Within PET-MAD-S 1.6 (machine-learned potential), Ag8In3Sb (R3m) is found to have a lowest zone-center optical phonon frequency (negative if imaginary) of -44.22 cm-1.
AlB4As5 (Imm2) was studied in MACE-MPA-0 (machine-learned potential), where its lowest zone-center optical phonon frequency (negative if imaginary) equals 88.01 cm-1.
Within PET-OMat-S (machine-learned potential), K2CrCl2Br2 (I4/mmm) is found to have a lowest zone-center optical phonon frequency (negative if imaginary) of 55.46 cm-1.
PbZnSSe (R-3m) was studied in PET-MAD-S 1.6 (machine-learned potential), where its lowest zone-center optical phonon frequency (negative if imaginary) equals -70.10 cm-1.
BiBr2I (C2/m) was studied in MACE-MPA-0+D3(BJ) (machine-learned potential), where its lowest zone-center optical phonon frequency (negative if imaginary) equals 29.00 cm-1.
Within DFT-PBEsol, W6Cu7 (R-3m) is found to have a lowest zone-center optical phonon frequency (negative if imaginary) of 86.89 cm-1.
Within DFT-PBEsol, LiTaTe2 (P6_3/mmc) is found to have a lowest zone-center optical phonon frequency (negative if imaginary) of 31.64 cm-1.
Within MACE-MPA-0 (machine-learned potential), Ti3W3Al2C4 (P3m1) is found to have a lowest zone-center optical phonon frequency (negative if imaginary) of 60.15 cm-1.